Computed values

Within AM05, NaCl (sodium chloride) is found to have a longitudinal sound velocity of 4.40 km/s, a transverse speed of sound of 2.57 km/s and a θ_Debye of 297 K. In experiments on NaCl (Fm-3m), the longitudinal speed of sound is 4.528 km/s (NaCl structure, polycrystal, derived from elastic constants and density, VRH average), the transverse speed of sound is 2.603 km/s (rock salt, 295 K, Hill average of measured single-crystal constants, ultrasonic pulse) and the Debye temperature is 281 K (298 K, calorimetric, room temperature fit).
AlSb (aluminum antimonide) was studied in PBE, where its longitudinal sound velocity equals 4.64 km/s, its transverse speed of sound equals 2.67 km/s and its θ_Debye equals 281 K. In experiments on it, the longitudinal speed of sound is 4.91 km/s, the transverse speed of sound is 2.84 km/s and the Debye temperature is 292 K (zincblende, 300 K).
Within BEEF-vdW, tetragonal thallium monoselenide is found to have a longitudinal sound velocity of 2.11 km/s, a transverse speed of sound of 1.14 km/s and a θ_Debye of 118 K. In the lab, it shows a Debye temperature of 180 K (tetragonal).
tetragonal TiRh was studied in r2SCAN+rVV10, where its longitudinal sound velocity equals 5.75 km/s, its transverse speed of sound equals 2.52 km/s and its θ_Debye equals 346 K. In the lab, TiRh (phase not stated) shows a Debye temperature of 383 K (calorimetric).